Calculated properties

PBEsol run on beta-tungsten diphosphide, (010)-oriented surface, 11.1-Å-thick slab finished: density of states within about 0.2 eV of the Fermi level = 0.384 states/eV per atom
rVV10 run on TaSiAs (P4/nmm), (100) surface, 3.5 Å film finished: density of states within about 0.2 eV of the Fermi level = 0.532 states/eV per atom
PBE+D3(BJ) run on ZnTa₂S₄ (P3̄m1, No. 164) (remark: doubtful) finished: density of states within about 0.2 eV of the Fermi level = 0.154 states/eV per atom
PBE run on hcp Pd (P63/mmc), (10-10) surface, 14.4 Å film finished: density of states within about 0.2 eV of the Fermi level = 2.126 states/eV per atom
PBE run on Pd2GeSi (Pmn21), (100) surface, 5.2 Å film finished: density of states within about 0.2 eV of the Fermi level = 0.371 states/eV per atom
PBE run on NaTl-type ZnLi (Fd3̄m, No. 227), (111)-oriented surface, 10.7-Å-thick slab finished: density of states within about 0.2 eV of the Fermi level = 0.372 states/eV per atom
r²SCAN run on MoTa (Cmmm, No. 65) finished: density of states within about 0.2 eV of the Fermi level = 0.662 states/eV per atom, mean Fermi velocity = 7.012 10⁵ m/s
PBE+D3 run on α-silver difluoride (Pbca, No. 61), two-dimensional (2D) nanosheet, 1 layer thick finished: density of states within about 0.2 eV of the Fermi level = 0.834 states/eV per atom
PBE run on NbMo2 (P-3m1) finished: density of states within about 0.2 eV of the Fermi level = 0.864 states/eV per atom
r2SCAN+rVV10 run on Sn₅Ba (P6/mmm, No. 191), (112̄0)-oriented surface, 10.7-Å-thick slab (remark: doubtful) finished: density of states within about 0.2 eV of the Fermi level = 0.388 states/eV per atom
PBE run on CrB (Cmcm), (001) surface, 8.7 Å film (remark: doubtful) finished: density of states within about 0.2 eV of the Fermi level = 0.965 states/eV per atom
PBE run on rock salt niobium monocarbide, (001)-oriented surface, 8.9-Å-thick slab finished: density of states within about 0.2 eV of the Fermi level = 0.394 states/eV per atom
PBE run on Mg2Hg (Pnma), (100) surface, 12.2 Å film finished: density of states within about 0.2 eV of the Fermi level = 0.335 states/eV per atom
r²SCAN run on tantalum metal (Ta), film, in (110) orientation,, ≈14 Å thick, Ta → W substitution at the outermost Ta sites finished: density of states within about 0.2 eV of the Fermi level = 1.105 states/eV per atom
PBE+D3(BJ) run on 6R-tantalum diselenide (R3m, No. 160), two-dimensional (2D) nanosheet, 4-layer stack finished: density of states within about 0.2 eV of the Fermi level = 0.645 states/eV per atom
r²SCAN run on Al₃CoRhRu (Amm2, No. 38), (010)-oriented surface, 8.3-Å-thick slab finished: density of states within about 0.2 eV of the Fermi level = 0.545 states/eV per atom
LDA run on silicon-II finished: density of states within about 0.2 eV of the Fermi level = 0.358 states/eV per atom, mean Fermi velocity = 12.48 10⁵ m/s
LDA run on CoNi2Si6 (Immm) finished: density of states within about 0.2 eV of the Fermi level = 0.165 states/eV per atom
r²SCAN run on Nb₅CN₄ (I4/m, No. 87), (001)-oriented surface, 4.4-Å-thick slab finished: density of states within about 0.2 eV of the Fermi level = 0.375 states/eV per atom
PBE run on SnSiGe2 (R3m) (remark: doubtful) finished: density of states within about 0.2 eV of the Fermi level = 0.054 states/eV per atom
LDA run on WNbSe₄ (C2/m, No. 12), two-dimensional (2D) nanosheet, 1 layer thick finished: density of states within about 0.2 eV of the Fermi level = 0.532 states/eV per atom
PBEsol run on Al₃Cu₂ (P3̄m1, No. 164), (101̄0)-oriented surface, 10.8-Å-thick slab finished: density of states within about 0.2 eV of the Fermi level = 0.396 states/eV per atom
r²SCAN run on Mo₄W₃ (C2/m, No. 12), (110)-oriented surface, 12.9-Å-thick slab finished: density of states within about 0.2 eV of the Fermi level = 0.658 states/eV per atom
LDA run on hcp elemental silver (P6₃/mmc, No. 194), (101̄0)-oriented surface, 9.9-Å-thick slab (remark: doubtful) finished: density of states within about 0.2 eV of the Fermi level = 0.245 states/eV per atom